CH$_{2}$NH$_{2}$ on the Si-terminated (111) surface of CoSi$_{2}$
functional: rev-vdW-DF2
Bader net charge Q$_{ads}$: -0.50 e
adsorbate-induced work function change, one adsorbate per 1.12 nm²: -0.83 eV
upper end of the adsorbate's harmonic vibrational spectrum: 3368 cm-1

atomic O adsorbed on Ru(0001) precovered with 2.9 C2H5 per nm², 1.02 nm² cell
functional: rev-vdW-DF2
remark: the search may have missed a lower arrangement of the layer
Bader net charge Q$_{ads}$: -0.88 e
adsorbate-induced work function change: 0.05 eV
upper end of the adsorbate's harmonic vibrational spectrum: 460 cm-1

AlMeCl2 adsorbed on α-cristobalite SiO2(101) with 4.9 single silanols per nm², coverage 0.61 per nm², intact
functional: r²SCAN+rVV10
sum of the net atomic Bader charges over the adsorbate: 0.05 e
adsorption-induced change in vacuum level, ΔE$_{vac}$: 0.31 eV

CN-precovered Rh(111) (2.0 CN per nm²) with adsorbed HCN, slab area 1.01 × 10⁻¹⁴ cm² per cell
functional: rev-vdW-DF2
Bader net charge Q$_{ads}$: -0.44 e
adsorbate-induced work function change: -0.16 eV
upper end of the adsorbate's harmonic vibrational spectrum: 2990 cm-1

NMe3 adsorbed on hydroxylated monoclinic HfO2(-111), with 2.3 terminal OH and 2.3 bridging OH per nm², 0.76 intact molecules per nm²
functional: r²SCAN+rVV10
sum of the net atomic Bader charges over the adsorbate: 0.04 e
adsorption-induced change in vacuum level, ΔE$_{vac}$: -0.41 eV

CHC adsorbed on Mo(110) precovered with 6.2 O per nm², 1.12 nm² cell
functional: rev-vdW-DF2
Bader net charge Q$_{ads}$: -1.18 e
adsorbate-induced work function change: -0.07 eV
upper end of the adsorbate's harmonic vibrational spectrum: 2983 cm-1

CH$_{2}$CC(C)CHCHC adsorbed on the Ni/Si-terminated NiSi(111) surface
functional: rev-vdW-DF2
Bader net charge Q$_{ads}$: -3.54 e
adsorbate-induced work function change, one adsorbate per 1.16 nm²: -0.56 eV
upper end of the adsorbate's harmonic vibrational spectrum: 3107 cm-1

benzotriazole adsorbed on bare Ir(111), 0.98 intact molecules per nm²
functional: r²SCAN+rVV10
sum of the net atomic Bader charges over the adsorbate: -0.44 e
work function shift upon adsorption: -1.18 eV

C$_{2}$H$_{5}$ on W(110)
functional: rev-vdW-DF2
Bader net charge Q$_{ads}$: -0.50 e
adsorbate-induced work function change, one adsorbate per 1.14 nm²: -0.61 eV
upper end of the adsorbate's harmonic vibrational spectrum: 3038 cm-1

W(CO)6 adsorbed on bare TiN(111), ending in Ti, coverage 1.08 per nm², intact
functional: r²SCAN+rVV10
remark: the slab's magnetism is unchecked; the slab's magnetism is probably much exaggerated
sum of the net atomic Bader charges over the adsorbate: -6.18 e
work function shift upon adsorption: 0.51 eV

COS adsorbed on Si(100)-(2×1), with one H on each dimer atom, coverage 0.85 per nm², intact
functional: r²SCAN+rVV10
remark: at best metastable, as a reacted form is lower in r2SCAN+rVV10
sum of the net atomic Bader charges over the adsorbate: -0.03 e
adsorption-induced change in vacuum level, ΔE$_{vac}$: -0.20 eV

EtNH2 adsorbed on bare C54-TiSi2(001), 0.64 intact molecules per nm²
functional: r²SCAN+rVV10
remark: the thin slab distorts; the surface is metastable, as it has a lower form
sum of the net atomic Bader charges over the adsorbate: 0.03 e
work function shift upon adsorption: -0.58 eV

PCl3 adsorbed on fluorinated α-Al2O3(0001), with 15.3 bridging F per nm², coverage 0.73 per nm², intact
functional: r²SCAN+rVV10
sum of the net atomic Bader charges over the adsorbate: 0.02 e
adsorption-induced change in vacuum level, ΔE$_{vac}$: -0.13 eV

NH$_{3}$ adsorbed on chlorinated rutile TiO$_{2}$(110) with 2.6 terminal and 2.6 bridging Cl per nm², 0.87 intact molecules per nm²
functional: r²SCAN+rVV10
sum of the net atomic Bader charges over the adsorbate: 0.12 e
adsorption-induced change in vacuum level, ΔE$_{vac}$: -0.40 eV